Calculated properties

aqueous-phase reaction Si(CH₂OH)(OH)₂-OSiH₃ + HF + H₃O⁺ breaking the Si-O bond (cluster model of a low-k film or silane monolayer), 3 extra explicit H2O, [preassociated etchant] = 1 M, associative mechanism; PBE0-D3(BJ)/SMD//B3LYP-D4 (remark: this method missed its lab check); maximum Gibbs energy rise from the reactants or any minimum to a later transition state at 25 °C 46.8 kJ/mol; log10 k (Eyring, per bond, k in s⁻¹, 25 °C, 1 M preassociated etchant) 4.6
Si(CF₃)(OH)₂-OSiH₃ cluster (modelling a low-k film or a silane monolayer) undergoing Si-O bond cleavage by OH⁻ in water, 3 extra explicit H2O, [etchant] = 1 M, associative pathway; ωB97M-V/C-PCM//B3LYP-D4 (remark: this method missed its lab check); maximum Gibbs energy rise from the reactants or any minimum to a later transition state at 25 °C 43.3 kJ/mol; log10 of the Eyring rate constant per bond (s⁻¹) at 25 °C and 1 M etchant 5.2
aqueous Hf(OH)₃-OHf(OH)₃ + OH⁻ reaction (Hf–O cleavage, HfO₂ cluster model), 4 extra explicit H2O, [etchant] = 1 M, hydrolysis pathway; ωB97M-V/C-PCM//B3LYP-D4 (remark: this method missed its lab check; the metal has fewer neighbors than in many solids, so may react far more easily than its film; the metal may hold too few waters; ωB97M-V's barriers on metals are below measured ones; forms with a further bridge, which can be much lower, were left out); maximum Gibbs energy rise from the reactants or any minimum to a later transition state at 25 °C 53.3 kJ/mol; log10 of the Eyring rate constant per bond (s⁻¹) at 25 °C and 1 M etchant 3.5
Si–N bond scission by NH₄⁺/HF₂⁻ in water for the SiH(OH)₂-NHSiH₃ cluster model of silicon nitride, 3 extra explicit H2O, [preassociated etchant] = 1 M, associative mechanism; ωB97M-V/C-PCM//B3LYP-D4 (remark: this method missed its lab check; ωB97M-V's Si-N barriers are far below those from measured etch rates); maximum Gibbs energy rise from the reactants or any minimum to a later transition state at 25 °C 57.3 kJ/mol; log10 k (Eyring, per bond, k in s⁻¹, 25 °C, 1 M preassociated etchant) 2.8
the aqueous cleavage of the Ge-O bond of Ge(OGeH3)(OH)2-OGeH3 (a cluster model of GeO2) by HF2⁻, 3 further explicit waters, etchant at 1 mol/L, associative path; ωB97M-V/C-PCM//B3LYP-D4 (remark: this method missed its lab check); maximum Gibbs energy rise from the reactants or any minimum to a later transition state at 25 °C 27.9 kJ/mol; log10 of the Eyring rate constant per bond (s⁻¹) at 25 °C and 1 M etchant 7.9
OH⁻-induced Si–Si cleavage of SiH(SiH₃)F-SiH₃ in water (cluster model for Si), associative alternative to the lowest reaction path identified, at 1 M etchant with 3 more explicit waters; PBE0-D3(BJ)/SMD//B3LYP-D4 (remark: this method missed its lab check); maximum Gibbs energy rise from the reactants or any minimum to a later transition state at 25 °C 32.2 kJ/mol
Si–H bond cleavage in the silicon cluster model Si(SiH₃)(OH)₂-H by NH₂O⁻ in aqueous solution, 3 extra explicit H2O, [etchant] = 1 M, associative pathway; r2SCAN-D4/SMD//B3LYP-D4 (remark: this method missed its lab check; a lower path may exist); maximum Gibbs energy rise from the reactants or any minimum to a later transition state at 25 °C 63.0 kJ/mol; log10 of the Eyring rate constant per bond (s⁻¹) at 25 °C and 1 M etchant 1.8
reaction in which HF cleaves the B–O bond of the borosilicate glass model fragment B(OH)₂-OSi(OH)₃ in an aqueous medium, 6 extra explicit H2O, [etchant] = 1 M, associative pathway; LC-ωPBE-D3(BJ)/SMD//B3LYP-D4 (remark: this method missed its lab check); maximum Gibbs energy rise from the reactants or any minimum to a later transition state at 25 °C 48.9 kJ/mol; log10 of the Eyring rate constant per bond (s⁻¹) at 25 °C and 1 M etchant 4.2
breaking of the Si-O bond of Si(OH)₃-OH by acid hydrolysis with H₃O⁺ as the aqueous etchant, microsolvated with 1 extra H2O, 1 mol·L⁻¹ etchant, associative (via adduct); ωB97M-V/C-PCM//B3LYP-D4 (remark: this method missed its lab check; with so few waters the barrier may be far off); maximum Gibbs energy rise from the reactants or any minimum to a later transition state at 25 °C 48.5 kJ/mol; log10 of the Eyring rate constant per bond (s⁻¹) at 25 °C and 1 M etchant 4.3
aqueous WO₂(OH)-OWO₂OH + HF reaction (W–O cleavage, WO₃ cluster model), pathway other than the lowest located, new ligand first coordinates at the metal center, 6 additional waters treated explicitly, 1 molar etchant; PBE0-D3(BJ)/SMD//B3LYP-D4 (remark: this method missed its lab check; the vibrations don't confirm a saddle; the metal has fewer neighbors than in many solids, so may react far more easily than its film; the metal may hold too few waters; ωB97M-V's barriers on metals are below measured ones; forms with a further bridge, which can be much lower, were left out); maximum Gibbs energy rise from the reactants or any minimum to a later transition state at 25 °C 65.4 kJ/mol
aqueous Si(OH)₂F-OSiH₃ + HF₂⁻ reaction (Si–O cleavage, SiO₂ cluster model), no extra explicit waters, [etchant] = 1 mol/L, by an associative mechanism; LC-ωPBE-D3(BJ)/SMD//B3LYP-D4 (remark: this method missed its lab check; with so few waters the barrier may be far off); maximum Gibbs energy rise from the reactants or any minimum to a later transition state at 25 °C 38.7 kJ/mol; log10 of the Eyring rate constant per bond (s⁻¹) at 25 °C and 1 M etchant 6.0
NH₃-mediated hydrolytic cleavage of the silicon–hydrogen bond of SiH₂(SiH₃)-H (a molecular model of silicon) in water, 3 extra explicit H2O, [etchant] = 1 M, associative pathway; LC-ωPBE-D3(BJ)/SMD//B3LYP-D4 (remark: this method missed its lab check); maximum Gibbs energy rise from the reactants or any minimum to a later transition state at 25 °C 89.8 kJ/mol; log10 of the Eyring rate constant per bond (s⁻¹) at 25 °C and 1 M etchant -2.9
aqueous-phase scission of the Si-O linkage by H₂F₃⁻ in the Si(CH₃)(OH)₂-OSi(OH)₃ cluster representing an organosilicate low-κ dielectric, 3 extra explicit H2O, [etchant] = 1 M, associative pathway; r2SCAN-D4/SMD//B3LYP-D4 (remark: this method missed its lab check); maximum Gibbs energy rise from the reactants or any minimum to a later transition state at 25 °C 61.8 kJ/mol; log10 of the Eyring rate constant per bond (s⁻¹) at 25 °C and 1 M etchant 2.0
H₃O⁺-assisted aqueous reaction of HF with the low-k SiOCH model cluster Si(OSiH₃)₂(CH₃)-OSiH₃ that breaks the Si–O bond, 3 extra explicit H2O, [preassociated etchant] = 1 M, associative mechanism; ωB97M-V/SMD//B3LYP-D4 (remark: this method missed its lab check); maximum Gibbs energy rise from the reactants or any minimum to a later transition state at 25 °C 85.3 kJ/mol; log10 k (Eyring, per bond, k in s⁻¹, 25 °C, 1 M preassociated etchant) -2.2
aqueous-phase oxidation of the Ge-Ge bond of Ge(GeH₃)₃-GeH₃ (Ge cluster model) by H₂O₂ + NH₃, +3 explicit H2O, [preassociated etchant] = 1 M, one-step oxidation; ωB97M-V/SMD//B3LYP-D4 (remark: this method missed its lab check; probably too high, as this functional overestimates saddles with a long O-O bond; ωB97M-V's barriers for Ge and SiGe are far above those from measured etch rates); maximum Gibbs energy rise from the reactants or any minimum to a later transition state at 25 °C 140.1 kJ/mol; log10 k (Eyring, per bond, k in s⁻¹, 25 °C, 1 M preassociated etchant) -11.8
Si-Ge bond breaking by H2O in the water-solvated SiF₃-Ge(SiH₃)₃ cluster model of SiGe, +3 explicit H2O, pure H2O, associative; LC-ωPBE-D3(BJ)/SMD//B3LYP-D4 (remark: this method missed its lab check; ωB97M-V's barriers for Ge and SiGe are far above those from measured etch rates); maximum Gibbs energy rise from the reactants or any minimum to a later transition state at 25 °C 71.3 kJ/mol; log10 of the reaction rate per bond in 1/s from the Eyring equation for pure water at 25 °C 0.3
Ti–N bond scission by HCl(aq) in the Ti(OH)₃-NH₂ cluster model of an oxidized Ti nitride surface, microsolvated by 3 additional H2O, c(preassociated etchant) = 1 mol/L, entering ligand first adds to the metal center; LC-ωPBE-D3(BJ)/SMD//B3LYP-D4 (remark: this method missed its lab check; the metal has fewer neighbors than in many solids, so may react far more easily than its film; the metal may hold too few waters; ωB97M-V's barriers on metals are below measured ones); maximum Gibbs energy rise from the reactants or any minimum to a later transition state at 25 °C 45.3 kJ/mol; log10 k (Eyring, per bond, k in s⁻¹, 25 °C, 1 M preassociated etchant) 4.8
H₃PO₄-facilitated splitting of the B(OH)F-OSi(OH)₃ cluster (borosilicate glass model) at its B-O linkage by a water molecule in aqueous medium, associative pathway, second alternative to the lowest one located, 3 additional explicit waters, etchant concentration 1 mol/L; PBE0-D3(BJ)/SMD//B3LYP-D4 (remark: this method missed its lab check); maximum Gibbs energy rise from the reactants or any minimum to a later transition state at 25 °C 56.1 kJ/mol
Si–C bond cleavage in the low-k organosilicate cluster model Si(OSiH₃)(OH)₂–CH₃ by two HF molecules in aqueous solution, 3 extra explicit H2O, [preassociated etchant] = 1 M, associative mechanism; r2SCAN-D4/SMD//B3LYP-D4 (remark: this method missed its lab check); maximum Gibbs energy rise from the reactants or any minimum to a later transition state at 25 °C 151.3 kJ/mol; log10 k (Eyring, per bond, k in s⁻¹, 25 °C, 1 M preassociated etchant) -13.7
hydrolysis of SiF₃-OSi(CH₃)₃ at the Si-O bond by H2O in water (cluster model of a silylated oxide or low-k film), +3 explicit H2O, pure H2O, associative; PBE0-D3(BJ)/SMD//B3LYP-D4 (remark: this method missed its lab check); maximum Gibbs energy rise from the reactants or any minimum to a later transition state at 25 °C 45.0 kJ/mol; log10 of the reaction rate per bond in 1/s from the Eyring equation for pure water at 25 °C 4.9
the aqueous cleavage of the Si-O bond of SiF3-OSiH3 (a cluster model of SiO2) by OH⁻, 6 further explicit waters, etchant at 1 mol/L, associative path; LC-ωPBE-D3(BJ)/SMD//B3LYP-D4 (remark: this method missed its lab check); maximum Gibbs energy rise from the reactants or any minimum to a later transition state at 25 °C 47.2 kJ/mol; log10 of the Eyring rate constant per bond (s⁻¹) at 25 °C and 1 M etchant 4.5
the aqueous cleavage of the Si-N bond of Si(NH2)2(OH)-NHSiH3 (a cluster model of silicon nitride) by F⁻, 1 further explicit water, etchant at 1 mol/L, associative path; DLPNO-CCSD(T)/CBS//B3LYP-D4 plus ωB97M-V/SMD solvation (remark: this method missed its lab check; with so few waters the barrier may be far off; ωB97M-V's Si-N barriers are far below those from measured etch rates); maximum Gibbs energy rise from the reactants or any minimum to a later transition state at 25 °C 47.3 kJ/mol; log10 of the Eyring rate constant per bond (s⁻¹) at 25 °C and 1 M etchant 4.5
the aqueous cleavage of the Ge-O bond of Ge(GeH3)3-OGeH3 (a cluster model of germanium's native oxide) by HCl, 3 further explicit waters, etchant at 1 mol/L, its parts already together, associative path; LC-ωPBE-D3(BJ)/SMD//B3LYP-D4 (remark: this method missed its lab check; rough, as its top isn't a saddle); maximum Gibbs energy rise from the reactants or any minimum to a later transition state at 25 °C 26.2 kJ/mol; log10 k (Eyring, per bond, k in s⁻¹, 25 °C, 1 M preassociated etchant) 8.2
aqueous cleavage of the Si-O bond of Si(OH)-O at a corner of the cube Si8O12, whose other corners bear H (a cluster model of SiO2) by acid hydrolysis with H3O⁺, 3 extra explicit H2O, [etchant] = 1 M, associative pathway; ωB97M-V/SMD//B3LYP-D4 (remark: this method missed its lab check; probably too high, as the hydronium must stay beside the bond); maximum Gibbs energy rise from the reactants or any minimum to a later transition state at 25 °C 98.2 kJ/mol; log10 of the Eyring rate constant per bond (s⁻¹) at 25 °C and 1 M etchant -4.4; log k2 (Eyring, per bond, k2 in M⁻¹ s⁻¹, 25 °C, infinite dilution) -4.4
aqueous oxidation of the Si-Si bond of Si(NH2)3-SiH3 (a cluster model of silicon-rich nitride) by HO2⁻, microsolvated by 3 additional H2O, c(etchant) = 1 mol/L, oxidation in multiple steps; ωB97M-V/SMD//B3LYP-D4 (remark: this method missed its lab check); maximum Gibbs energy rise from the reactants or any minimum to a later transition state at 25 °C 37.4 kJ/mol; log10 of the Eyring rate constant per bond (s⁻¹) at 25 °C and 1 M etchant 6.2; log k2 (Eyring, per bond, k2 in M⁻¹ s⁻¹, 25 °C, infinite dilution) 6.2
Si–Si bond oxidation in SiH(OH)₂-SiH₃ (Si cluster model) by aqueous ClO⁻, microsolvated by 3 additional H2O, c(etchant) = 1 mol/L, oxidation in multiple steps; DLPNO-CCSD(T)/CBS//B3LYP-D4 plus ωB97M-V/SMD solvation (remark: this method missed its lab check; only the oxidant's O transfer was searched, and its Cl transfer may be much faster); maximum Gibbs energy rise from the reactants or any minimum to a later transition state at 25 °C 37.3 kJ/mol; log10 of the Eyring rate constant per bond (s⁻¹) at 25 °C and 1 M etchant 6.3
Si–Si bond oxidation in Si(SiH₃)F₂-SiH₃ (Si cluster model) by aqueous HO₂⁻, microsolvated by 6 additional H2O, c(etchant) = 1 mol/L, oxidation in multiple steps; ωB97M-V/C-PCM//B3LYP-D4 (remark: this method missed its lab check; another of the molecules may react from a side branch more easily); maximum Gibbs energy rise from the reactants or any minimum to a later transition state at 25 °C 31.6 kJ/mol; log10 of the Eyring rate constant per bond (s⁻¹) at 25 °C and 1 M etchant 7.3
aqueous oxidation of the Si-Ge bond of SiH2-Ge on an edge of a ten-atom cage cut from silicon and capped with H, as on a (100) face, with Si elsewhere (a cluster model of SiGe) by peracetic acid, oxidation in a single elementary step, 1 molar etchant, 3 more waters included explicitly; ωB97M-V/SMD//B3LYP-D4 (remark: this method missed its lab check; a structure keeps a stray imaginary mode; ωB97M-V's barriers for Ge and SiGe are far above those from measured etch rates); maximum Gibbs energy rise from the reactants or any minimum to a later transition state at 25 °C 116.5 kJ/mol; log10 of the Eyring rate constant per bond (s⁻¹) at 25 °C and 1 M etchant -7.6; log k2 (Eyring, per bond, k2 in M⁻¹ s⁻¹, 25 °C, infinite dilution) -7.6
Hf–O bond cleavage in the hafnium silicate cluster model Hf(OSiH₃)₂(OH)–OSiH₃ by aqueous H₂O₂ with the reagent's O–O bond left intact, pathway other than the lowest located, new ligand first coordinates at the metal center, 3 additional waters treated explicitly, 1 molar etchant; ωB97M-V/SMD//B3LYP-D4 (remark: this method missed its lab check; the metal has fewer neighbors than in many solids, so may react far more easily than its film; the metal may hold too few waters; ωB97M-V's barriers on metals are below measured ones; forms with a further bridge, which can be much lower, were left out); maximum Gibbs energy rise from the reactants or any minimum to a later transition state at 25 °C 57.0 kJ/mol
acid hydrolysis of the Si–Ge bond in the SiGe cluster model SiH₂(OH)-GeH₃ by aqueous H₃O⁺, 3 more waters included explicitly, 1 mol dm⁻³ etchant, proceeds directly with no adduct; LC-ωPBE-D3(BJ)/SMD//B3LYP-D4 (remark: this method missed its lab check; probably too high, as the hydronium must stay beside the bond; ωB97M-V's barriers for Ge and SiGe are far above those from measured etch rates); maximum Gibbs energy rise from the reactants or any minimum to a later transition state at 25 °C 149.2 kJ/mol; log10 of the Eyring rate constant per bond (s⁻¹) at 25 °C and 1 M etchant -13.3
NH₂O⁻-induced Si–Si bond breaking in SiH(OSiH₃)(SiH₃)–SiH₃ in water (cluster model for native silicon oxide), 3 extra explicit H2O, [etchant] = 1 M, associative pathway; ωB97M-V/SMD//B3LYP-D4 (remark: this method missed its lab check); maximum Gibbs energy rise from the reactants or any minimum to a later transition state at 25 °C 55.3 kJ/mol; log10 of the Eyring rate constant per bond (s⁻¹) at 25 °C and 1 M etchant 3.1; log k2 (Eyring, per bond, k2 in M⁻¹ s⁻¹, 25 °C, infinite dilution) 7.3
Si-H bond cleavage in SiH(SiH₃)(OH)-H (Si cluster model) by aqueous HF, 3 extra explicit H2O, [etchant] = 1 M, associative pathway; DLPNO-CCSD(T)/CBS//B3LYP-D4 plus ωB97M-V/SMD solvation (remark: this method missed its lab check); maximum Gibbs energy rise from the reactants or any minimum to a later transition state at 25 °C 73.2 kJ/mol; log10 of the Eyring rate constant per bond (s⁻¹) at 25 °C and 1 M etchant 0.0